Calculations on Ru(dmbd)(CO)$_2$(g) + H$_2$S(g) → RuH(dmbd)(SH)(CO)$_2$(g) (oxidative addition) (dmbd: 2,3-dimethylbutadiene) with ωB97M-V//ωB97X-D3(BJ) (remark: this method missed its lab check on activation energies) yield an activation enthalpy ΔH‡ at 298 K for the singlet pathway from isolated reactants of -38.6 kJ/mol.

Calculations on the homogeneous gas-phase ligand metathesis W(CH$_3$)$_6$ + SiH$_3$N(CH$_3$)$_2$ → W(N(CH$_3$)$_2$)(CH$_3$)$_5$ + SiH$_3$CH$_3$ with PW6B95-D3(BJ)//ωB97X-D3(BJ) (remark: not checked against measurements) yield an activation enthalpy ΔH‡ at 298 K for the singlet pathway from isolated reactants of 128.6 kJ/mol.